Relaxed structures from a DFT study of Ga on Al's site next to Zn on Al's site in Al2O3 (R-3c)

They can include metastable forms, forms that only their symmetry keeps from distorting, and reference structures, such as a clean host or a free molecule. Many lattices were held, and may come from another functional. Learned potentials proposed many of the starting structures, and made any amorphous part.

A supercell with the defect (74 Al, 1 Ga, 114 O and 1 Zn atoms, charge +1, net moment 2 μB), relaxed in HSE06:
190
Lattice="4.7596 10.9917 -4.3321 7.1393 -9.6178 -4.3321 -11.8989 -1.374 -4.3321" pbc="T T T"
Al 0.003 0.02 -11.075
Al -2.374 1.366 -10.592
Al 2.382 1.373 -10.592
Ga -0.006 -2.74 -10.509
O -3.109 -2.859 -9.751
O 1.456 -0.002 -9.752
O -3.1 5.394 -9.752
O -3.138 -5.387 -9.727
O -0.954 -4.183 -9.748
O 1.716 -2.862 -9.732
O 4.039 -1.257 -9.745
O -0.761 -1.204 -9.732
O -3.308 0.001 -9.744
O 6.22 0.003 -9.744
O -0.726 1.275 -9.748
O 4.031 1.264 -9.746
O -3.094 2.853 -9.742
O 1.654 2.858 -9.746
O -0.922 4.125 -9.743
Al -4.776 -5.501 -8.9
Al 0.001 -5.518 -8.901
Al -2.398 -1.371 -8.891
Al 2.396 -1.356 -8.897
Al 7.136 -1.374 -8.902
Al -4.704 2.689 -8.869
Al 0.002 2.75 -8.903
Al 4.758 2.747 -8.919
Al -2.369 6.875 -8.901
Al -4.763 -8.241 -8.425
Al -2.396 -4.136 -8.416
Al 2.388 -4.121 -8.414
Al -4.766 -0.019 -8.42
Al -0.003 0.012 -8.417
Al 4.765 0.003 -8.424
Al 9.516 -0.002 -8.428
Al -2.366 4.125 -8.42
Al 2.371 4.118 -8.434
Al -4.737 8.255 -8.429
O -3.835 -9.61 -7.584
O -6.413 -8.358 -7.58
O -1.65 -8.355 -7.584
O -4.04 -6.76 -7.575
O 0.727 -6.761 -7.586
O -6.228 -5.498 -7.579
O -1.46 -5.504 -7.578
O 3.296 -5.498 -7.582
O -4.041 -4.233 -7.574
O 0.726 -4.234 -7.593
O 5.477 -4.234 -7.577
O -6.412 -2.636 -7.58
O -1.651 -2.641 -7.591
O 3.113 -2.633 -7.574
O 7.843 -2.632 -7.578
O -3.838 -1.38 -7.579
O 0.921 -1.373 -7.591
O 5.677 -1.368 -7.578
O 10.429 -1.404 -7.624
O -6.411 -0.118 -7.578
O -1.652 -0.112 -7.571
O 3.111 -0.105 -7.582
O 7.87 -0.114 -7.581
O -4.018 1.464 -7.574
O 0.731 1.49 -7.58
O 5.495 1.49 -7.583
O 10.248 1.483 -7.581
O -6.156 2.671 -7.588
O -1.456 2.748 -7.576
O 8.062 2.747 -7.581
O 3.306 2.755 -7.577
O -4.027 3.998 -7.596
O 0.728 4.011 -7.583
O 5.492 4.012 -7.592
O -1.649 5.608 -7.582
O 3.096 5.612 -7.601
O -6.317 5.66 -7.639
O -3.821 6.876 -7.583
O 0.918 6.867 -7.586
O -1.644 8.135 -7.579
O -6.399 8.167 -7.614
O -4.024 9.735 -7.582
Al 4.741 5.499 -6.812
Al -7.123 -6.878 -6.724
Al -2.386 -6.874 -6.743
Al 2.377 -6.873 -6.745
Al -4.763 -2.751 -6.735
Al -0.002 -2.747 -6.748
Al 4.759 -2.744 -6.739
Al 9.482 -2.746 -6.736
Al -7.157 1.351 -6.727
Al -2.367 1.37 -6.728
Al 2.379 1.377 -6.737
Al 7.15 1.369 -6.741
Al -4.709 5.49 -6.733
Al -0.007 5.49 -6.738
Al -2.375 9.619 -6.737
Al 2.382 -9.62 -6.257
Al -4.76 -5.494 -6.257
Al -0.008 -5.497 -6.264
Al 4.755 -5.497 -6.255
Al -7.133 -1.378 -6.257
Al -2.38 -1.372 -6.252
Al 2.38 -1.368 -6.259
Al 7.129 -1.374 -6.256
Al 0 2.75 -6.256
Al 4.778 2.723 -6.274
Al -2.37 6.878 -6.254
Al 2.338 6.87 -6.282
Al 7.192 6.96 -6.304
Al -4.749 2.738 -6.228
Al -9.543 2.753 -6.247
O 6.336 5.449 -5.561
O 4.002 4.239 -5.48
O 4.077 6.788 -5.493
O 4.032 -9.731 -5.414
O 1.65 -8.132 -5.419
O 6.408 -8.134 -5.415
O -0.923 -6.87 -5.415
O 3.831 -6.866 -5.406
O -3.111 -5.611 -5.42
O 1.647 -5.608 -5.419
O 6.399 -5.612 -5.409
O -5.485 -4.008 -5.413
O -0.729 -4.009 -5.421
O 4.02 -4.018 -5.404
O -8.058 -2.746 -5.418
O -3.297 -2.747 -5.413
O 1.452 -2.741 -5.428
O 6.206 -2.749 -5.412
O -10.243 -1.478 -5.425
O -5.485 -1.487 -5.414
O -0.73 -1.486 -5.415
O 4.028 -1.485 -5.414
O -7.868 0.107 -5.416
O -3.107 0.111 -5.409
O 1.652 0.116 -5.419
O 6.408 0.113 -5.413
O -10.447 1.374 -5.415
O -5.681 1.369 -5.407
O -0.921 1.377 -5.412
O 3.841 1.378 -5.418
O -7.867 2.63 -5.43
O -3.106 2.634 -5.412
O 1.652 2.64 -5.417
O 6.415 2.638 -5.416
O -5.492 4.236 -5.433
O -0.73 4.235 -5.416
O -3.288 5.487 -5.419
O 1.455 5.499 -5.421
O -0.728 6.758 -5.414
O 1.649 8.351 -5.42
O 6.419 8.369 -5.432
O 3.839 9.618 -5.42
Al 4.761 -8.246 -4.572
Al -2.383 -4.127 -4.592
Al 2.36 -4.112 -4.606
Al -9.522 0.005 -4.574
Al -4.756 -0.005 -4.569
Al 0.002 0.005 -4.574
Al 4.754 -0.001 -4.573
Al -2.374 4.117 -4.568
Al 2.347 4.125 -4.555
Al 4.779 8.279 -4.56
Al 2.38 -6.886 -4.106
Al -4.758 -2.745 -4.091
Al -0.003 -2.735 -4.104
Al 4.763 -2.743 -4.096
Al -7.139 1.365 -4.088
Al -2.381 1.369 -4.085
Al 2.377 1.381 -4.094
Al -0.014 5.497 -4.086
Zn 4.723 5.48 -4.028
O 0.929 -4.112 -3.271
O 3.108 -2.842 -3.263
O 0.729 -1.258 -3.256
O 3.304 0.01 -3.255
O 0.727 1.263 -3.251
O 3.11 2.867 -3.261
O 0.886 4.106 -3.253
O 3.091 -5.396 -3.219
O -1.645 -2.866 -3.24
O -4.027 -1.263 -3.247
O -6.214 -0.002 -3.247
O -1.456 -0.002 -3.248
O -4.031 1.261 -3.246
O -1.663 2.856 -3.245
O 2.977 5.372 -3.226
Al -2.379 -1.37 -2.404
Al 2.376 -1.341 -2.415
Al -0.013 2.742 -2.406
Al -0.001 0.005 -1.929
